Computed values

Compound & Case & Theory & Remark & Molecular adsorption energy (negative if bound) [eV] \\
\hline
surface product of MoO$_{2}$Br$_{2}$ + N-H* → N-MoO$_{2}$Br* + HBr on a-Si$_{3}$N$_{4}$ with 4.3 NH$_{2}$ and 4.3 NH sites per square nanometer & H2 adsorbed, 1.16 nm² supercell & rev-vdW-DF2//r2SCAN+rVV10 & not checked against measurements; one patch of a glass that a learned potential made; the precursor's own reaction is doubtful; the slab has a lower form & -0.11 \\
bare Mo(110) & H2 adsorbed on a full inhibitor layer of aniline (bound by aniline → C6H6N* + ½ H2; 2.6 per nm²), 1.54 nm² cell & r2SCAN+rVV10 & this method missed its lab check on layers' densities and losses & -0.06 \\
amorphous Al2O3 with 7.2 OH per nm² & (cyclopentadienyl)trimethoxohafnium adsorbed, 1.11 nm² cell & r2SCAN+rVV10 & not checked against measurements; one patch of a glass that a learned potential made; the slab has a lower form & -2.03 \\
clean W(110) & (tert-butylimido)tris(dimethylamido)tantalum adsorbed on a full inhibitor layer of aniline (bound by aniline → C6H6N* + ½ H2; 2.0 per nm²), less one molecule per cell,, 1.48 nm² supercell & r2SCAN+rVV10 & not checked against measurements & -2.49 \\
amorphous SiO2 with 4.1 OH per nm² & tris(tert-butoxy)(hydroxy)silane adsorbed, 1.45 nm² cell & r2SCAN+rVV10 & not checked against measurements; one patch of a glass that a learned potential made; the slab has a lower form & -1.54 \\
clean Cu(111) & butyl(dimethylamino)dimethylsilane adsorbed, 1.48 nm² supercell & RPBE//r2SCAN+rVV10 & not checked against measurements & 0.98 \\
adsorbate-free amorphous HfO$_{2}$ & MoOCl4 adsorbed, 1.19 nm² supercell & r2SCAN+rVV10 & one patch of a glass that a learned potential made; the adsorbed molecule has a nearly broken bond & -2.93 \\
bare TiN(100) surface & TiCl4 adsorbed on a full inhibitor layer of butanethiol (bound by BuSH → C4H9S* + ½ H2; 5.6 per nm²), less one molecule per cell,, 1.78 nm² supercell & optB88-vdW//r2SCAN+rVV10 & not checked against measurements; its electronic state is in doubt; the reference layer relaxed to a lower form & -0.58 \\
clean Ru(0001) & tetrakis(dimethylamido)hafnium adsorbed on a full inhibitor layer of trimethylamine (bound by NMe3 → C3H8N* + ½ H2; 3.2 per nm²), less one molecule per cell,, 1.57 nm² supercell & r2SCAN+rVV10 & not checked against measurements & -1.09 \\
hydroxylated monoclinic ZrO2(-111), with 4.5 bridging OH per nm², carrying the product of O-H* + Ru(tmm)(CO)3 → O-Ru(CO)3(tmm·H)* & H2 adsorbed, 1.33 nm² cell & optB88-vdW//r2SCAN+rVV10 & not checked against measurements & -0.15 \\
Si(100)-(2×1), with one H on each dimer atom & bis(ethylcyclopentadienyl)ruthenium adsorbed on a full inhibitor layer of butylphosphonic acid (bound by BuPO3H2 + H* → PC4H10O3* + H2; 5.1 per nm²), 1.18 nm² cell & optB88-vdW//r2SCAN+rVV10 & not checked against measurements & -0.84 \\